crystal  space group  method  result
orthorhombic CdHgPBr  Pmma, orthorhombic  r2SCAN+rVV10  nearest neighbours (Hg–P) 2.40 Å; nearest neighbours (Cd–P) 2.51 Å; nearest neighbours (Cd–Br) 2.72 Å
monoclinic ReK2I2Br4  C2/m, monoclinic  r2SCAN+rVV10  electrons per atom (filled shells, K 3p) 6.0; band centre from the valence band top (filled shells, K 3p) -12.89 eV; electrons per atom (filled shells, Re 5d) 5.3; band centre from the valence band top (filled shells, Re 5d) -2.67 eV; electrons per atom (filled shells, I 5p) 5.4; band centre from the valence band top (filled shells, I 5p) -1.53 eV
C7H10BrNO4S  P-1  r2SCAN+rVV10  energy above hull 186 meV/atom; cohesive energy 4.54 eV/atom; density 1.95 g/cm³
orthorhombic ScCuBaTeS2  Cmcm, orthorhombic  r2SCAN+rVV10  mean Bader basin volume (Ba) 27.1 Å³; mean Bader basin volume (Cu) 13.5 Å³; mean Bader basin volume (Sc) 10.9 Å³; mean Bader basin volume (Te) 36.8 Å³; mean Bader basin volume (S) 30.5 Å³